First-principles data

Formula, Symmetry, Functional, Bulk modulus [GPa]
orthorhombic Ag₂SnTe₄Tl₂, Fmm2, r²SCAN, 27